DFT results

MgS2 (magnesium sulfide) (Pa-3, #205) / harmonic phonons in HSE06 (as a correction to r2SCAN's) / lowest zone-center optical phonon frequency (HSE06, imaginary shown as negative) 125 cm⁻¹ / highest Γ-point phonon frequency without LO-TO splitting (HSE06) 521 cm⁻¹ / lowest HSE06 phonon frequency among modes that double the primitive cell (negative if imaginary) 93 cm⁻¹ / frequency of the most unstable phonon mode in HSE06 (negative, or 0 if all modes are stable) 0 cm⁻¹ / phonon ω_max (HSE06) 521 cm⁻¹ / HSE06 mean phonon frequency ⟨ω⟩ 252 cm⁻¹
ZrSi2O6 (P-31m, #162) / harmonic phonons in HSE06 (as a correction to r2SCAN's) / lowest zone-center optical phonon frequency (HSE06, imaginary shown as negative) 210 cm⁻¹ / highest Γ-point phonon frequency without LO-TO splitting (HSE06) 844 cm⁻¹ / HSE06-calculated lowest vibrational frequency among modes that double the unit cell (negative for an unstable mode) 103 cm⁻¹ / frequency of the most unstable phonon mode in HSE06 (negative, or 0 if all modes are stable) 0 cm⁻¹ / maximum phonon frequency (HSE06) 973 cm⁻¹ / HSE06 mean phonon frequency ⟨ω⟩ 505 cm⁻¹
GeO2 (Pbcn, #60), element: Ge / harmonic phonons in HSE06 (as a correction to r2SCAN's) / lowest zone-center optical phonon frequency (HSE06, imaginary shown as negative) 140 cm⁻¹ / highest Γ-point phonon frequency without LO-TO splitting (HSE06) 849 cm⁻¹ / HSE06-calculated lowest vibrational frequency among modes that double the unit cell (negative for an unstable mode) 80 cm⁻¹ / frequency of the most unstable phonon mode in HSE06 (negative, or 0 if all modes are stable) 0 cm⁻¹ / phonon ω_max (HSE06) 849 cm⁻¹ / HSE06 mean phonon frequency ⟨ω⟩ 460 cm⁻¹; vs measured: GeO2 (rutile, P42/mnm): highest zone-centre phonon = 870 cm⁻¹ (B2g Raman)
Na3NbO4 (sodium niobium oxide) (I-43m, #217), element: O / harmonic phonons in HSE06 (as a correction to r2SCAN's) / lowest zone-center optical phonon frequency (HSE06, imaginary shown as negative) 95 cm⁻¹ / highest Γ-point phonon frequency without LO-TO splitting (HSE06) 807 cm⁻¹ / HSE06-calculated lowest vibrational frequency among modes that double the unit cell (negative for an unstable mode) 63 cm⁻¹ / frequency of the most unstable phonon mode in HSE06 (negative, or 0 if all modes are stable) 0 cm⁻¹ / phonon ω_max (HSE06) 808 cm⁻¹ / HSE06 mean phonon frequency ⟨ω⟩ 323 cm⁻¹
KCuS2 (potassium copper sulfide) (Cmcm, #63), element: Cu / harmonic phonons in HSE06 (as a correction to r2SCAN's) / lowest zone-center optical phonon frequency (HSE06, imaginary shown as negative) 30 cm⁻¹ / highest Γ-point phonon frequency without LO-TO splitting (HSE06) 410 cm⁻¹ / HSE06-calculated lowest vibrational frequency among modes that double the unit cell (negative for an unstable mode) 26 cm⁻¹ / frequency of the most unstable phonon mode in HSE06 (negative, or 0 if all modes are stable) 0 cm⁻¹ / phonon ω_max (HSE06) 417 cm⁻¹ / HSE06 mean phonon frequency ⟨ω⟩ 186 cm⁻¹